monoclinic Mo3WN6 (space group C2/m) by DFT-r2SCAN → formation energy -0.40 eV per atom
NbS3-HP (space group P21/m) by r2SCAN+rVV10 → bulk modulus K 47 GPa
rhombohedral LiAsF6 (lithium hexafluoroarsenate) (space group R-3) by DFT-r2SCAN → average volume per atom 11.5 Å³/atom
orthorhombic TiScMnO5 (space group Pnma) by r2SCAN+U → largest atom-resolved magnetic moment 3.36 Bohr magnetons, saturation magnetization 0.00 T, energy change from FM to the most stable non-FM ordering -28 meV per magnetic atom
tetragonal Al5ZnFe4 (space group P4/m) by DFT-r2SCAN → formation energy -0.18 eV per atom
hexagonal Li7O3 (space group P6_3/mmc) by DFT-r2SCAN → magnetization M 0.00 μB/atom
Hf3Nb2Fe5Sb5 (space group Imm2), double counting: fixed, bands: r2scan, kelvin: 600 by r2SCAN+DMFT at 600 K with a fixed double counting, paramagnetic → DMFT bandgap Eg in the PM phase 0.0 eV, largest long-time local moment (z component, paramagnetic DMFT) 0.63 Bohr magnetons, largest equal-time local moment along one axis in DMFT 1.74 Bohr magnetons
monoclinic Ru2SiO6 (space group P2_1) by DFT-r2SCAN → formation energy -1.73 eV per atom
orthorhombic Rh4AsTe3 (space group Pmm2) by DFT-r2SCAN → average volume per atom 19.0 Å³/atom
YMoSbO7 (space group P212121) by r2SCAN+rVV10 → calculated minimum direct band gap 2.54 eV
monoclinic InAuBaO4 (space group P2/c) by DFT-r2SCAN → magnetization M 0.00 μB/atom
rhombohedral Be4MgO5 (space group R3m) by DFT-HSE06 → calculated electronic band gap 6.20 eV
NiCr2ZrO6 (space group Ibca) by r2SCAN+U → calculated electronic band gap 2.52 eV
FeMoF7 (space group Imma) by r2SCAN+U → calculated electronic band gap 0.93 eV
Fe2GeO5 (space group P-1), (100) surface by DFT-r2SCAN → surface energy 0.94 J/m²
monoclinic RuCrO4 (space group P2_1/c) by DFT-r2SCAN → calculated density 5.92 g/cm3, energy relative to competing phases 13 meV/atom, atomization energy per atom 5.21 eV per atom, total DOS at the Fermi energy 0.20 per eV per atom